Relaxed structures from a DFT study of P on Si's site at the C core of the basal 90° Shockley partial in SiC (P63mc)

They can include metastable forms and reference structures, such as a clean host or a free molecule. Learned potentials proposed many of the starting structures, and made any amorphous part.

The defect in the dipole's cell (C448PSi447, charge +1), relaxed in r2SCAN:
896
Lattice="19.5304 -20.1947 -1.4829 17.7455 20.1947 1.5496 0 0 12.3107" pbc="T T T"
C 7.036 -2.958 -0.059
Si 5.323 -2.251 -0.062
C 19.096 -17.972 -0.02
Si 20.89 -17.346 -0.013
C 20.978 -15.452 0.004
C 15.685 -15.427 -0.009
Si 17.459 -14.805 -0.001
Si 22.768 -14.823 0.014
C 17.498 -12.912 0.017
C 22.812 -12.919 0.032
Si 15.736 -12.282 0.016
Si 21.039 -12.287 0.027
C 10.429 -10.411 0.027
C 15.738 -10.403 0.032
C 21.053 -10.392 0.041
Si 13.967 -9.789 0.034
Si 19.275 -9.765 0.039
C 8.653 -7.937 0.015
Si 10.423 -7.345 0.039
C 31.815 -5.319 0.028
Si 6.944 -4.833 -0.012
Si 28.182 -4.575 0.034
C 33.738 -2.814 0
C 28.171 -2.601 -0.001
Si 31.968 -2.152 -0.019
Si 26.383 -12.308 0.053
C 26.398 -10.393 0.054
Si 24.619 -9.745 0.05
C 13.949 -7.91 0.052
C 19.256 -7.868 0.054
C 24.618 -7.829 0.061
C 29.975 -7.827 0.05
Si 15.707 -7.275 0.055
Si 21.028 -7.233 0.06
Si 26.402 -7.176 0.064
C 10.415 -5.479 0.06
C 15.658 -5.392 0.073
C 20.975 -5.341 0.076
C 26.387 -5.255 0.076
Si 12.149 -4.82 0.072
Si 17.404 -4.737 0.073
Si 22.744 -4.693 0.086
C 12.093 -2.919 0.086
C 17.28 -2.843 0.085
C 22.625 -2.799 0.113
Si 15.483 -2.238 0.083
Si 20.8 -2.188 0.101
Si 26.228 -2.074 0.125
C 15.164 -0.361 0.051
C 20.575 -0.305 0.118
Si 18.769 0.319 0.097
Si 10.329 -2.352 0.173
Si 24.048 0.372 0.183
C 25.841 -0.218 0.292
C 9.738 -0.546 0.504
C 8.215 -0.552 1.195
C 29.62 -0.195 1.302
Si 4.69 0.302 1.442
Si 31.409 0.384 1.427
Si 18.237 -17.335 1.519
C 18.323 -15.443 1.536
Si 14.829 -14.78 1.532
Si 20.104 -14.813 1.545
C 7.787 -5.478 1.54
C 4.442 -2.876 1.485
C 31 -2.76 1.532
Si 7.874 -2.384 1.494
Si 2.709 -2.214 1.481
Si 34.67 -2.188 1.535
Si 29.21 -2.051 1.499
C 2.891 -0.317 1.458
C 34.876 -0.294 1.498
Si 36.676 0.331 1.518
C 4.904 2.191 1.475
C 31.582 2.274 1.501
Si 6.734 2.792 1.495
Si 33.355 2.879 1.518
Si 28.162 3.022 1.524
C 6.8 4.692 1.521
C 28.175 4.871 1.541
Si 29.945 5.45 1.54
C 12.205 9.772 1.546
Si 10.429 10.437 1.542
Si 15.775 10.402 1.547
C 15.802 12.305 1.531
C 21.106 12.289 1.542
Si 17.586 12.93 1.532
Si 22.877 12.897 1.547
Si 12.244 12.972 1.528
C 17.649 14.823 1.515
C 22.92 14.777 1.53
Si 14.101 15.483 1.508
Si 19.438 15.453 1.516
C 19.557 17.35 1.493
Si 17.809 17.994 1.486
C 23.646 -15.465 1.554
C 14.854 -12.896 1.552
C 20.149 -12.914 1.562
C 25.483 -12.938 1.587
Si 13.089 -12.274 1.552
Si 18.382 -12.287 1.56
Si 23.708 -12.29 1.576
C 13.086 -10.406 1.568
C 18.39 -10.399 1.574
C 23.725 -10.387 1.586
Si 11.313 -9.802 1.567
Si 16.617 -9.773 1.574
Si 21.943 -9.755 1.583
Si 27.291 -9.744 1.595
C 11.303 -7.933 1.578
C 16.596 -7.884 1.59
C 21.932 -7.851 1.596
C 27.298 -7.817 1.6
Si 7.77 -7.339 1.55
Si 13.06 -7.302 1.587
Si 18.359 -7.249 1.594
Si 23.711 -7.209 1.602
Si 29.082 -7.17 1.588
C 13.024 -5.424 1.606
C 18.303 -5.361 1.609
C 23.67 -5.31 1.619
C 29.095 -5.236 1.575
Si 9.548 -4.901 1.613
Si 14.762 -4.763 1.61
Si 20.061 -4.716 1.617
Si 30.927 -4.661 1.564
Si 25.45 -4.644 1.625
C 14.652 -2.869 1.625
C 19.936 -2.823 1.634
Si 12.869 -2.267 1.648
Si 18.127 -2.206 1.624
C 17.89 -0.322 1.619
Si 16.055 0.295 1.606
C 10.474 2.098 1.647
C 15.912 2.186 1.599
C 21.246 2.23 1.626
C 26.426 2.393 1.633
Si 12.273 2.756 1.609
Si 17.685 2.827 1.606
Si 22.985 2.879 1.633
C 12.223 4.658 1.581
C 17.602 4.717 1.592
C 22.918 4.764 1.603
Si 8.608 5.3 1.573
Si 14.008 5.319 1.583
Si 19.371 5.362 1.594
Si 24.661 5.435 1.593
C 8.629 7.225 1.558
C 13.986 7.228 1.568
C 19.335 7.256 1.577
C 24.642 7.307 1.578
C 29.951 7.321 1.56
Si 12.199 7.857 1.56
Si 17.553 7.874 1.57
Si 22.868 7.9 1.578
Si 28.178 7.923 1.564
C 17.55 9.766 1.554
C 22.859 9.775 1.565
Si 21.09 10.401 1.558
Si 26.399 10.388 1.57
C 9.562 -3.066 1.671
C 25.355 -2.745 1.66
Si 23.492 -2.155 1.656
C 12.515 -0.392 1.676
C 23.22 -0.277 1.706
Si 21.421 0.339 1.659
Si 10.652 0.208 1.883
Si 26.623 0.547 1.874
Si 7.462 0.217 2.827
Si 28.831 0.549 2.804
C 5.6 -0.354 2.93
C 7.017 -2.975 3.044
Si 5.333 -2.248 3.017
C 32.235 -0.264 2.981
Si 2.051 0.323 2.999
Si 34.031 0.347 3.031
C 7.664 2.114 3.01
C 2.225 2.214 3.011
C 29.004 2.396 3.041
Si 4.034 2.835 3.016
Si 30.763 2.942 3.047
C 16.898 17.361 3.03
C 19.093 -17.971 3.059
Si 20.887 -17.343 3.066
C 15.685 -15.427 3.068
C 20.975 -15.45 3.082
Si 17.458 -14.804 3.077
Si 22.765 -14.821 3.092
C 17.497 -12.911 3.095
C 22.81 -12.918 3.11
Si 15.735 -12.281 3.093
Si 21.038 -12.286 3.105
Si 26.385 -12.308 3.13
C 10.429 -10.407 3.104
C 15.736 -10.401 3.109
C 21.053 -10.391 3.118
C 26.399 -10.393 3.132
Si 13.965 -9.784 3.108
Si 19.275 -9.764 3.116
Si 24.62 -9.745 3.128
C 8.651 -7.94 3.094
C 13.945 -7.903 3.123
C 19.256 -7.868 3.129
C 24.618 -7.829 3.139
C 29.975 -7.825 3.128
Si 10.422 -7.349 3.121
Si 15.704 -7.268 3.128
Si 21.028 -7.233 3.136
Si 26.402 -7.176 3.141
C 10.417 -5.495 3.148
C 15.653 -5.383 3.143
C 31.816 -5.319 3.106
Si 6.939 -4.846 3.073
Si 17.402 -4.734 3.148
Si 28.182 -4.575 3.111
C 33.737 -2.814 3.078
C 28.171 -2.601 3.076
Si 31.968 -2.152 3.058
C 18.597 2.211 3.148
C 34.2 2.237 3.056
Si 15.009 2.81 3.143
C 9.517 4.63 3.123
C 14.928 4.701 3.126
C 20.27 4.737 3.138
C 25.542 4.836 3.133
C 30.808 4.816 3.074
Si 5.917 5.344 3.057
Si 11.313 5.293 3.119
Si 16.703 5.348 3.127
Si 22.027 5.384 3.137
Si 27.297 5.469 3.09
C 11.307 7.215 3.102
C 16.668 7.247 3.112
C 21.994 7.272 3.119
C 27.293 7.332 3.101
Si 9.527 7.868 3.095
Si 14.881 7.867 3.104
Si 20.217 7.884 3.114
Si 25.519 7.918 3.113
C 9.537 9.789 3.083
C 14.881 9.767 3.089
C 20.208 9.769 3.099
C 25.513 9.782 3.11
Si 13.104 10.413 3.083
Si 18.438 10.402 3.091
Si 23.739 10.393 3.103
C 13.128 12.325 3.069
C 18.461 12.298 3.074
C 23.745 12.269 3.09
Si 14.922 12.941 3.067
Si 20.237 12.919 3.077
C 14.979 14.838 3.05
C 20.295 14.809 3.06
Si 22.074 15.424 3.065
Si 16.781 15.463 3.051
C 20.975 -5.341 3.151
C 26.387 -5.255 3.153
Si 12.148 -4.821 3.152
Si 22.744 -4.693 3.162
C 12.089 -2.935 3.185
C 17.283 -2.841 3.162
C 22.625 -2.799 3.188
Si 15.49 -2.228 3.162
Si 20.799 -2.188 3.174
Si 26.228 -2.074 3.202
C 15.24 -0.344 3.166
C 20.573 -0.304 3.185
Si 13.412 0.274 3.186
Si 18.765 0.32 3.159
C 13.23 2.163 3.151
C 23.864 2.263 3.179
Si 9.525 2.702 3.153
Si 20.352 2.851 3.157
Si 25.566 2.974 3.169
Si 10.329 -2.394 3.252
Si 24.048 0.372 3.259
C 25.841 -0.218 3.369
C 9.895 -0.564 3.564
C 8.315 -0.543 4.253
C 29.619 -0.195 4.38
C 2.931 -0.316 4.525
Si 4.757 0.298 4.496
Si 31.408 0.385 4.505
C 4.929 2.189 4.544
C 17.994 19.89 4.546
Si 18.236 -17.334 4.597
C 23.648 -15.466 4.626
C 18.323 -15.443 4.614
Si 14.829 -14.78 4.61
Si 20.103 -14.811 4.622
C 14.854 -12.897 4.629
C 20.149 -12.913 4.64
Si 13.089 -12.275 4.629
Si 18.381 -12.287 4.637
C 13.087 -10.406 4.643
Si 11.314 -9.803 4.646
Si 16.617 -9.773 4.65
Si 7.772 -7.34 4.63
C 7.791 -5.479 4.625
Si 30.927 -4.661 4.642
C 4.453 -2.869 4.569
C 31 -2.76 4.609
Si 7.903 -2.374 4.565
Si 2.72 -2.212 4.56
Si 34.669 -2.188 4.613
Si 29.209 -2.051 4.577
C 34.874 -0.294 4.577
Si 36.673 0.332 4.597
C 31.581 2.274 4.579
Si 6.767 2.776 4.555
Si 33.355 2.879 4.596
Si 28.162 3.022 4.601
C 6.812 4.682 4.592
C 28.175 4.871 4.618
Si 8.62 5.291 4.646
Si 29.944 5.45 4.618
C 8.633 7.221 4.634
C 13.99 7.235 4.646
C 29.951 7.321 4.638
Si 12.202 7.862 4.639
Si 17.557 7.878 4.649
Si 28.179 7.925 4.641
C 12.206 9.775 4.624
C 17.551 9.769 4.633
C 22.858 9.773 4.644
Si 10.43 10.439 4.62
Si 15.776 10.404 4.626
Si 21.089 10.399 4.636
Si 26.398 10.388 4.649
C 15.802 12.307 4.609
C 21.104 12.287 4.62
Si 17.587 12.93 4.61
Si 22.874 12.892 4.625
Si 12.244 12.973 4.606
C 17.649 14.823 4.594
C 22.916 14.769 4.611
Si 14.102 15.483 4.586
Si 19.439 15.452 4.596
C 19.56 17.349 4.576
Si 17.811 17.994 4.567
C 25.483 -12.939 4.661
Si 23.708 -12.29 4.652
C 18.39 -10.398 4.651
C 23.725 -10.387 4.663
Si 21.943 -9.755 4.66
Si 27.292 -9.744 4.673
C 11.304 -7.935 4.661
C 16.596 -7.883 4.663
C 21.932 -7.851 4.673
C 27.298 -7.817 4.677
Si 13.063 -7.305 4.664
Si 18.36 -7.25 4.669
Si 23.711 -7.209 4.68
Si 29.082 -7.17 4.666
C 13.032 -5.43 4.682
C 18.306 -5.361 4.683
C 23.67 -5.31 4.696
C 29.095 -5.236 4.653
Si 9.553 -4.904 4.696
Si 14.768 -4.763 4.685
Si 20.065 -4.717 4.692
Si 25.45 -4.644 4.702
C 14.669 -2.87 4.704
C 19.945 -2.824 4.71
C 25.354 -2.745 4.737
Si 12.892 -2.264 4.719
Si 18.142 -2.207 4.698
Si 23.492 -2.155 4.732
C 17.936 -0.322 4.698
Si 16.132 0.304 4.687
Si 21.419 0.339 4.732
C 10.512 2.09 4.732
C 15.938 2.196 4.682
C 21.244 2.23 4.702
C 26.426 2.392 4.71
Si 12.306 2.771 4.694
Si 17.701 2.836 4.686
Si 22.983 2.879 4.71
C 12.234 4.67 4.663
C 17.612 4.724 4.671
C 22.917 4.765 4.681
Si 14.019 5.329 4.662
Si 19.377 5.366 4.673
Si 24.66 5.436 4.67
C 19.338 7.259 4.656
C 24.642 7.308 4.656
Si 22.868 7.899 4.656
C 9.575 -3.07 4.783
C 12.601 -0.382 4.767
C 23.218 -0.277 4.781
Si 10.736 0.202 4.983
Si 26.621 0.547 4.952
Si 7.52 0.222 5.915
Si 28.83 0.549 5.883
C 5.643 -0.351 6.007
C 19.096 -17.971 6.133
Si 20.891 -17.343 6.139
C 15.685 -15.427 6.146
C 7.056 -2.953 6.137
Si 5.355 -2.242 6.099
Si 31.967 -2.151 6.136
C 32.233 -0.264 6.059
Si 2.067 0.324 6.065
Si 34.03 0.347 6.108
C 7.687 2.114 6.085
C 2.231 2.215 6.082
C 34.199 2.237 6.134
C 29.004 2.396 6.119
Si 4.042 2.833 6.082
Si 30.763 2.942 6.125
Si 5.919 5.342 6.126
C 13.128 12.326 6.147
Si 14.922 12.941 6.145
C 14.979 14.838 6.129
C 20.298 14.81 6.14
Si 22.079 15.428 6.144
Si 16.781 15.463 6.129
C 16.897 17.361 6.108
C 20.977 -15.45 6.158
Si 17.458 -14.805 6.155
Si 22.768 -14.823 6.167
C 17.498 -12.912 6.172
C 22.812 -12.919 6.186
Si 15.736 -12.283 6.171
Si 21.039 -12.287 6.182
Si 26.384 -12.307 6.205
C 10.429 -10.41 6.181
C 15.739 -10.404 6.185
C 21.053 -10.392 6.195
C 26.398 -10.393 6.208
Si 13.968 -9.79 6.184
Si 19.275 -9.765 6.193
Si 24.619 -9.745 6.205
C 8.654 -7.936 6.175
C 13.952 -7.913 6.195
C 19.256 -7.868 6.206
C 24.618 -7.829 6.217
C 29.975 -7.826 6.206
Si 10.426 -7.348 6.204
Si 15.709 -7.273 6.203
Si 21.028 -7.233 6.213
Si 26.402 -7.176 6.219
C 10.424 -5.485 6.237
C 15.663 -5.389 6.216
C 20.976 -5.342 6.229
C 26.386 -5.255 6.231
C 31.815 -5.319 6.184
Si 6.954 -4.831 6.153
Si 12.162 -4.832 6.224
Si 17.411 -4.738 6.224
Si 22.745 -4.693 6.24
Si 28.182 -4.575 6.189
C 17.302 -2.846 6.238
C 33.736 -2.814 6.156
C 28.17 -2.601 6.154
Si 15.52 -2.23 6.232
C 15.32 -0.344 6.23
Si 13.522 0.277 6.23
Si 18.785 0.32 6.242
C 13.26 2.166 6.232
C 18.603 2.212 6.231
Si 9.553 2.69 6.233
Si 15.03 2.82 6.223
Si 20.355 2.852 6.238
Si 25.566 2.973 6.246
C 9.527 4.624 6.201
C 14.937 4.708 6.205
C 20.272 4.739 6.217
C 25.541 4.836 6.21
C 30.808 4.816 6.152
Si 11.319 5.297 6.197
Si 16.71 5.353 6.206
Si 22.028 5.385 6.217
Si 27.297 5.469 6.168
C 11.308 7.218 6.18
C 16.671 7.25 6.19
C 21.995 7.273 6.199
C 27.293 7.332 6.178
Si 9.528 7.87 6.17
Si 14.884 7.87 6.183
Si 20.218 7.885 6.194
Si 25.519 7.919 6.192
C 9.537 9.79 6.159
C 14.882 9.769 6.167
C 20.209 9.77 6.178
C 25.513 9.783 6.189
Si 13.105 10.414 6.162
Si 18.438 10.403 6.17
Si 23.74 10.393 6.182
C 18.462 12.299 6.153
C 23.746 12.269 6.169
Si 20.238 12.92 6.156
C 12.116 -2.946 6.257
C 22.628 -2.799 6.266
Si 10.371 -2.381 6.336
Si 20.805 -2.189 6.252
Si 26.227 -2.074 6.28
C 20.585 -0.306 6.267
Si 24.045 0.371 6.337
C 23.862 2.262 6.257
C 25.839 -0.218 6.447
C 9.973 -0.556 6.713
C 8.379 -0.518 7.372
C 29.619 -0.195 7.458
C 4.452 -2.865 7.639
Si 2.718 -2.209 7.631
C 2.933 -0.314 7.595
Si 4.759 0.303 7.561
Si 31.408 0.385 7.583
C 4.927 2.192 7.612
Si 6.76 2.784 7.618
C 19.56 17.351 7.65
Si 17.812 17.995 7.642
C 18.004 19.891 7.617
Si 18.238 -17.335 7.673
C 23.649 -15.467 7.703
C 18.324 -15.444 7.691
Si 14.829 -14.78 7.688
Si 20.105 -14.813 7.699
C 14.855 -12.897 7.707
C 20.15 -12.915 7.717
C 25.484 -12.94 7.738
Si 13.091 -12.276 7.707
Si 18.382 -12.288 7.715
Si 23.708 -12.291 7.729
C 13.09 -10.408 7.721
C 18.391 -10.399 7.729
C 23.725 -10.387 7.741
Si 11.315 -9.81 7.722
Si 16.618 -9.776 7.727
Si 21.943 -9.755 7.738
C 11.309 -7.944 7.737
C 16.597 -7.887 7.74
Si 7.779 -7.327 7.709
Si 13.072 -7.325 7.735
Si 18.362 -7.252 7.747
Si 29.082 -7.17 7.744
C 7.809 -5.451 7.708
C 13.05 -5.456 7.748
C 29.095 -5.236 7.731
Si 30.926 -4.661 7.72
C 30.999 -2.76 7.687
Si 7.933 -2.338 7.668
Si 34.669 -2.187 7.689
Si 29.209 -2.051 7.655
C 34.876 -0.293 7.652
Si 36.676 0.332 7.669
C 31.581 2.274 7.656
Si 33.354 2.88 7.673
Si 28.162 3.022 7.679
C 6.81 4.687 7.661
C 12.239 4.671 7.74
C 28.174 4.871 7.696
Si 8.615 5.3 7.712
Si 14.021 5.33 7.739
Si 24.661 5.435 7.748
Si 29.945 5.45 7.695
C 8.63 7.226 7.707
C 13.99 7.235 7.723
C 19.338 7.259 7.735
C 24.642 7.307 7.734
C 29.952 7.321 7.715
Si 12.202 7.862 7.717
Si 17.556 7.878 7.729
Si 22.868 7.9 7.735
Si 28.178 7.923 7.719
C 12.206 9.775 7.703
C 17.551 9.769 7.712
C 22.86 9.776 7.724
Si 10.43 10.439 7.698
Si 15.776 10.403 7.705
Si 21.091 10.402 7.715
Si 26.399 10.389 7.728
C 15.803 12.306 7.688
C 21.108 12.29 7.699
Si 17.587 12.93 7.689
Si 22.88 12.898 7.703
Si 12.244 12.973 7.684
C 17.65 14.823 7.672
C 22.927 14.779 7.69
Si 14.101 15.483 7.663
Si 19.44 15.453 7.673
Si 27.291 -9.745 7.75
C 21.931 -7.852 7.751
C 27.298 -7.817 7.755
Si 23.71 -7.209 7.758
C 18.309 -5.364 7.761
C 23.67 -5.31 7.774
Si 9.578 -4.894 7.793
Si 14.785 -4.782 7.76
Si 20.067 -4.719 7.771
Si 25.45 -4.644 7.78
C 14.7 -2.89 7.777
C 19.951 -2.826 7.789
C 25.354 -2.745 7.816
Si 12.947 -2.289 7.764
Si 18.152 -2.209 7.778
Si 23.492 -2.156 7.812
C 12.759 -0.405 7.754
C 17.951 -0.324 7.783
Si 16.155 0.302 7.769
Si 21.42 0.338 7.816
C 10.543 2.076 7.829
C 15.939 2.192 7.769
C 21.245 2.23 7.783
C 26.425 2.392 7.788
Si 12.324 2.776 7.772
Si 17.703 2.835 7.769
Si 22.984 2.879 7.789
C 17.611 4.723 7.751
C 22.917 4.764 7.76
Si 19.377 5.365 7.752
C 9.649 -3.012 7.929
C 23.219 -0.278 7.862
Si 11.001 0.199 8.04
Si 26.621 0.547 8.029
Si 7.489 0.254 9.021
Si 28.83 0.549 8.96
C 5.619 -0.343 9.079
C 32.235 -0.264 9.136
Si 2.06 0.324 9.134
C 19.096 -17.972 9.211
Si 20.891 -17.345 9.216
C 20.978 -15.452 9.236
C 15.685 -15.427 9.224
Si 17.459 -14.805 9.232
Si 22.769 -14.824 9.245
Si 15.736 -12.283 9.249
Si 6.952 -4.81 9.232
C 7.044 -2.918 9.203
C 33.737 -2.814 9.233
C 28.171 -2.601 9.232
Si 5.339 -2.232 9.167
Si 31.968 -2.151 9.213
Si 34.032 0.347 9.185
C 7.658 2.141 9.151
C 2.23 2.215 9.156
C 34.2 2.237 9.211
C 29.004 2.396 9.197
Si 4.04 2.832 9.156
Si 30.763 2.942 9.202
C 30.808 4.816 9.23
Si 5.919 5.341 9.202
Si 27.297 5.469 9.246
Si 9.526 7.867 9.246
C 9.536 9.788 9.237
C 14.88 9.764 9.247
Si 13.104 10.412 9.24
Si 18.439 10.403 9.249
C 13.128 12.325 9.225
C 18.463 12.3 9.231
C 23.753 12.279 9.247
Si 14.922 12.941 9.223
Si 20.24 12.923 9.233
C 14.979 14.838 9.206
C 20.3 14.813 9.216
Si 22.079 15.433 9.219
Si 16.781 15.464 9.206
C 16.897 17.361 9.184
C 17.499 -12.912 9.25
C 22.812 -12.92 9.264
Si 21.04 -12.287 9.26
Si 26.383 -12.309 9.283
C 10.43 -10.411 9.26
C 15.739 -10.404 9.264
C 21.053 -10.393 9.274
C 26.398 -10.394 9.286
Si 13.968 -9.791 9.265
Si 19.275 -9.765 9.272
Si 24.619 -9.745 9.283
C 8.654 -7.941 9.25
C 13.95 -7.912 9.28
C 19.256 -7.869 9.286
C 24.618 -7.829 9.294
C 29.974 -7.827 9.284
Si 10.427 -7.369 9.278
Si 15.711 -7.28 9.283
Si 21.028 -7.234 9.292
Si 26.402 -7.176 9.297
C 10.434 -5.514 9.308
C 15.667 -5.399 9.297
C 20.975 -5.342 9.309
C 26.386 -5.255 9.309
C 31.815 -5.319 9.262
Si 12.181 -4.905 9.291
Si 17.415 -4.743 9.303
Si 22.745 -4.693 9.319
Si 28.182 -4.575 9.267
C 12.143 -3.044 9.307
C 17.309 -2.85 9.316
C 22.627 -2.799 9.346
Si 15.531 -2.243 9.313
Si 20.803 -2.189 9.334
C 15.33 -0.357 9.313
Si 13.545 0.241 9.278
Si 18.778 0.318 9.333
C 13.24 2.128 9.315
C 18.602 2.21 9.313
C 23.863 2.262 9.335
Si 9.506 2.723 9.281
Si 15.015 2.806 9.308
Si 20.355 2.851 9.318
Si 25.566 2.973 9.324
C 9.51 4.642 9.261
C 14.925 4.695 9.283
C 20.272 4.738 9.296
C 25.542 4.836 9.288
Si 11.307 5.291 9.27
Si 16.703 5.346 9.286
Si 22.027 5.385 9.295
C 11.306 7.214 9.256
C 16.666 7.245 9.268
C 21.995 7.273 9.276
C 27.293 7.331 9.256
Si 14.879 7.863 9.263
Si 20.218 7.886 9.272
Si 25.519 7.918 9.269
C 20.21 9.771 9.256
C 25.514 9.782 9.266
Si 23.743 10.398 9.26
P 10.525 -2.406 9.437
Si 26.227 -2.074 9.358
C 20.58 -0.306 9.352
Si 24.046 0.371 9.416
C 25.84 -0.219 9.525
C 10.998 -0.603 9.877
C 29.62 -0.195 10.535
C 12.515 -0.545 10.627
C 8.117 -0.405 10.61
Si 4.72 0.301 10.64
C 4.443 -2.865 10.711
Si 7.905 -2.291 10.726
Si 2.71 -2.211 10.707
Si 29.21 -2.051 10.732
C 2.909 -0.316 10.667
C 34.876 -0.294 10.73
Si 36.676 0.332 10.747
Si 31.409 0.384 10.66
C 4.917 2.189 10.693
C 31.582 2.274 10.734
Si 6.746 2.786 10.708
C 6.805 4.687 10.744
C 17.649 14.823 10.748
Si 14.101 15.483 10.741
Si 19.438 15.454 10.749
C 19.558 17.351 10.723
Si 17.81 17.995 10.717
C 18 19.891 10.69
Si 18.239 -17.336 10.752
C 23.647 -15.468 10.783
C 18.324 -15.444 10.769
Si 14.83 -14.78 10.765
Si 20.105 -14.814 10.777
C 14.855 -12.897 10.785
C 20.15 -12.915 10.795
C 25.484 -12.939 10.818
Si 13.09 -12.276 10.785
Si 18.382 -12.288 10.793
Si 23.708 -12.291 10.808
C 13.089 -10.408 10.801
C 18.391 -10.399 10.807
C 23.725 -10.387 10.819
Si 11.315 -9.809 10.803
Si 16.618 -9.775 10.807
Si 21.943 -9.755 10.816
Si 27.291 -9.745 10.828
C 11.308 -7.944 10.817
C 16.596 -7.886 10.823
C 21.931 -7.852 10.829
C 27.298 -7.818 10.833
Si 7.777 -7.332 10.783
Si 13.067 -7.32 10.827
Si 18.36 -7.252 10.827
Si 23.71 -7.209 10.836
Si 29.082 -7.171 10.821
C 7.801 -5.462 10.772
C 13.041 -5.446 10.848
C 18.306 -5.363 10.844
C 29.095 -5.236 10.808
Si 9.56 -4.894 10.829
Si 14.785 -4.794 10.839
Si 30.927 -4.661 10.797
C 9.619 -3.003 10.835
C 14.7 -2.911 10.844
C 31 -2.76 10.765
Si 12.946 -2.356 10.847
Si 34.669 -2.187 10.766
C 15.93 2.185 10.847
Si 12.223 2.69 10.833
Si 17.695 2.83 10.848
Si 33.355 2.879 10.751
Si 28.162 3.022 10.757
C 12.195 4.62 10.811
C 17.606 4.718 10.828
C 22.918 4.764 10.837
C 28.175 4.871 10.774
Si 8.61 5.298 10.793
Si 13.993 5.3 10.816
Si 19.373 5.363 10.83
Si 24.661 5.435 10.826
Si 29.945 5.45 10.773
C 8.629 7.223 10.786
C 13.978 7.217 10.801
C 19.335 7.257 10.812
C 24.642 7.308 10.811
C 29.952 7.321 10.793
Si 12.197 7.857 10.794
Si 17.553 7.874 10.806
Si 22.868 7.901 10.812
Si 28.179 7.923 10.797
C 12.205 9.771 10.78
C 17.55 9.767 10.789
C 22.861 9.777 10.799
Si 10.429 10.437 10.775
Si 15.775 10.402 10.782
Si 21.092 10.403 10.792
Si 26.398 10.386 10.804
C 15.803 12.305 10.765
C 21.111 12.294 10.775
Si 17.587 12.93 10.765
Si 22.882 12.904 10.78
Si 12.244 12.972 10.761
C 22.929 14.788 10.765
C 23.67 -5.31 10.853
Si 20.064 -4.718 10.851
Si 25.45 -4.644 10.858
C 19.943 -2.825 10.87
C 25.354 -2.745 10.894
Si 18.14 -2.209 10.863
Si 23.492 -2.156 10.89
C 17.922 -0.325 10.873
C 23.219 -0.278 10.941
Si 16.11 0.295 10.863
Si 21.42 0.338 10.896
C 10.337 2.062 10.872
C 21.246 2.23 10.862
C 26.426 2.392 10.866
Si 22.984 2.879 10.867
Si 9.834 0.21 11.056
Si 26.622 0.547 11.107
Si 28.831 0.549 12.038
Si 7.267 0.24 12.145
C 5.494 -0.353 12.199
C 32.236 -0.264 12.214
Si 2.055 0.322 12.221
C 2.228 2.212 12.238
Si 4.036 2.832 12.242
Si 13.265 0.228 12.349
Si 34.033 0.347 12.263
C 7.605 2.124 12.269
C 34.201 2.237 12.289
C 29.004 2.396 12.274
Si 30.763 2.942 12.28
C 30.808 4.816 12.307
Si 5.917 5.343 12.286
Si 11.301 5.282 12.349
Si 27.297 5.469 12.323
C 11.303 7.208 12.333
C 16.661 7.239 12.345
C 27.293 7.331 12.334
Si 9.525 7.865 12.326
Si 14.876 7.86 12.337
Si 20.217 7.884 12.348
Si 25.519 7.918 12.347
C 9.536 9.787 12.315
C 14.879 9.762 12.321
C 20.209 9.77 12.332
C 25.513 9.782 12.344
Si 13.104 10.411 12.316
Si 18.438 10.402 12.325
Si 23.742 10.397 12.337
C 13.128 12.324 12.302
C 18.462 12.299 12.307
C 23.75 12.277 12.323
Si 14.921 12.941 12.3
Si 20.238 12.922 12.31
C 14.979 14.838 12.283
C 20.297 14.812 12.292
Si 22.075 15.433 12.295
Si 16.781 15.463 12.283
C 16.897 17.361 12.261
C 13.18 2.12 12.364
C 18.6 2.21 12.388
C 23.864 2.263 12.413
Si 9.469 2.721 12.396
Si 14.982 2.786 12.368
Si 20.353 2.851 12.394
Si 25.567 2.974 12.402
C 9.497 4.638 12.357
C 14.91 4.681 12.357
C 20.27 4.737 12.372
C 25.542 4.836 12.366
Si 16.693 5.338 12.36
Si 22.027 5.384 12.372
C 21.994 7.272 12.353
C 17.997 19.89 13.771
